Simulation summary

1. polar o-ZrO2 co-doped on the cation sublattice with Sr (3.12%) and Nb (6.25%), zero stress, single Zr29Nb2SrO64 SQS cell, homogeneous polarization switching with polar and spacer layers interchanged: HSE06 on r2SCAN+rVV10 geometries calculated band gap (at the transition state) 4.8 eV
2. SrO-terminated tetragonal SrTiO3 (001), originally clean, after adsorbing 14.9 HCl per square nanometre, surface unit cell of 1.21 nm²: r2SCAN+rVV10 (remark: a lower structure may exist; a rebuilt layer, which a real surface needn't reach) mean Bader charge before the modification (lifted surface Sr bonded to 6 Cl of the added atoms) 1.61 e, mean Bader charge after the modification (lifted surface Sr bonded to 6 Cl of the added atoms) 1.64 e, mean length of the intact back bonds to O before the modification (lifted surface Sr bonded to 6 Cl of the added atoms) 2.759 Å, mean length of the intact back bonds to O after the modification (lifted surface Sr bonded to 6 Cl of the added atoms) 2.703 Å
3. Si(111), with one H on each top Si atom, after adsorbing 1.7 HCl per nm², 1.15 nm² cell: r2SCAN+rVV10 (remark: a rebuilt layer, which a real surface needn't reach) mean Bader charge before the modification (lifted surface Si bonded to 2 Cl of the added atoms) 0.67 e
4. 8-formula-unit CaTiO3 perovskite supercell with 4 Sr substituted for Ca and 4 Zr for Ti, single quasirandom supercell with P1 symmetry at zero stress: r2SCAN+rVV10 (remark: not checked against measurements) effective coordination number of Sr 9.3, largest displacement of Sr from its ideal site 0.24 Å, mean bond length of Ti 1.942 Å, shortest bond of Ti 1.809 Å, effective coordination number of Ti 5.3, largest displacement of Ti from its ideal site 0.22 Å
5. clean HfN(100) surface after uptake of 19.6 F atoms/nm², removal of one surface atom as NF3(g), surface unit cell of 0.81 nm²: RPBE//r2SCAN+rVV10 (remark: not checked against measurements; a rebuilt layer, which a real surface needn't reach; an upper bound; its electronic state is in doubt; the slab may be too thin) removal energy (at the easiest site found, with any ligands taken from the surface) 15.13 eV
6. the first intermediate in the aqueous cleavage of the Si-Ge bond of Si(OH)3-Ge(GeH3)3 (a cluster model of SiGe) by HF2⁻, 3 further explicit waters, etchant at 1 mol/L, associative path; at this point: adduct: ωB97M-V/SMD//B3LYP-D4 Si-Ge Wiberg bond order (bond to the leaving group) 0.80, intrinsic atomic orbital charge on the central Si 1.63 e, intrinsic atomic orbital charge on the leaving Ge -0.24 e, Si-F Wiberg bond order (new bond) 0.41
7. reaction Al(N(CH3)2)2(Me-amd)* → Al(N(CH3)2)2* + Me-amd* on Al/Cu-terminated η2-CuAl(001) (axes b < c < a), Me-amd: N,N'-dimethylacetamidinate: harmonic transition-state theory on r2SCAN+rVV10//rev-vdW-DF2 (remark: the same calculation in rev-vdW-DF2 missed its lab check on barriers; the barrier may be too low, as DFT didn't follow the whole path) log10 of the forward rate constant in s⁻¹ (200 °C) 4.1, log10 of the forward rate constant in s⁻¹ (300 °C) 5.9, log10 of the forward rate constant in s⁻¹ (400 °C) 7.1, log10 of the backward rate constant in s⁻¹ (300 °C, per site at unit coverages) 0.3, log10 of the reaction probability per collision from the gas (300 °C) 0.0
8. rearranged form of amorphous SiO2 with F, one impact of a neutral 25 eV Kr atom, incident along the normal, on a line that passes 0.56 Å from F 1.4 Å below the top and 0.92 Å from Si 2.3 Å below the top, slab at 0 K, depths below the host's highest atom, negative above it: r2SCAN molecular dynamics (remark: the total energy wasn't well conserved; one trajectory, not a mean; a learned potential made the glass) gain in potential energy (at 78.2 fs) 13.51 eV, gain in potential energy (at 144.3 fs) 14.93 eV, gain in potential energy (at 257.7 fs) 10.69 eV, gain in potential energy (at 350.1 fs) 9.30 eV, gain in potential energy (at 410.1 fs) 7.94 eV, gain in potential energy (at 452.1 fs) 7.29 eV
9. amorphous In-Ga oxide (In:Ga = 3:1), O atom (neighbours Ga at 1.97 Å (which has 6 O), In at 2.10 Å (5 O), In at 2.19 Å (6 O), In at 2.29 Å (6 O)), defect-free, quenched sample 7: LAK ΔSCF on r2SCAN geometries (remark: not checked against measurements; a learned potential made the glass) core-level O 1s binding-energy shift (relative to its element's mean in the defect-free film) 0.21 eV
10. monoclinic HfO2, pair made of a Lu atom occupying a Hf lattice site and an Al atom occupying a Hf lattice site (Lu(Hf)–Al(Hf)), charge -1, spin 1/2, about C1 symmetry, nucleus: Hf with 7 O at 2.07 to 2.21 Å, 3.17 Å from the atom with the most spin: HSE06 (remark: this charge is never the stable one) net spin on the atom (in its Voronoi cell) -0.005 electrons, net d spin on the atom (in its PAW sphere) -0.004 electrons
11. pseudomorphic Al on bare cubic TaN(100), 2 monolayers: r2SCAN+rVV10 (remark: includes a change of the substrate itself; a soft, vacancy-free slab, unlike the real crystal) Bader charge per atom of the first layer 0.53 e
12. amorphous GeSe2, reaction Se-Se + HBr → Se-Br + H-Se of one molecule with one Se-Se bond, at one 2.36 Å bond picked as typical, with the attacked Se bonded to 1 Ge and 1 Se, and the leaving Se to 1 Se and 1 Ge at an angle of 101° to the bond, with the molecule beside it, before it reacts: r2SCAN+rVV10 (remark: a learned potential made the glass) Bader charge of the attacked Se -0.22 e, Bader charge of the leaving Se -0.24 e, Bader charge of the molecule's Br -0.18 e, Bader charge of the transferred H 0.17 e
13. SiH3CH3* → SiH2CH3* + H*, Co/Si-terminated CoSi(100), 0.6 iPr-dad nm⁻² precoverage, 1.56 nm² cell, iPr-dad: 1,4-diisopropyl-1,4-diazabutadiene: optB88-vdW//rev-vdW-DF2 (remark: the same calculation in rev-vdW-DF2 missed its lab check on clean surfaces' barriers; the clean surface's value is doubtful; the clean surface's cell may differ in width) energy of the transition state less that on the clean surface, both relative to the gas -0.07 eV
14. c-In2O3, pair made of an O interstitial and interstitial H (O(i)–H(i)), total spin moment of 0 μB in the +1 charge state and 1 μB in the 0 charge state, with a metastable structure in the +1 charge state: HISS (remark: one charge is never the lowest (negative U)) mass-weighted displacement ΔQ between the charge states (+1/0) 7.02 amu^½ Å, largest displacement of an atom between the charge states (+1/0) 1.23 Å
15. beta-Ga2O3, interstitial H (H(i)), defect charge of +1: r2SCAN + T-matrix (remark: not checked against measurements; the defect's scattering is probably a little low; a charged defect's resonance can depend on the cell's size) lowest resonant phonon-scattering frequency (sharp or broad, from the scattering phase shifts) 5.1 THz
16. ScF3(100) surface at a six-coordinate site, ligand transfer F* + AlCl(CH3)2 → CH3* + AlFCl(CH3), which hands CH3 to a top Sc atom (originally bonded to 6 F), surface unit cell of 1.62 nm²: HSE06-D3(BJ)//r2SCAN+rVV10 (remark: not checked against measurements) adsorption energy before reaction (negative if bound) -2.16 eV, reaction energy (from the separated reactants to the separated products) 0.67 eV, reaction energy (from the separated reactants to the adsorbed products, before desorption) -2.06 eV, desorption energy of the gaseous product 2.73 eV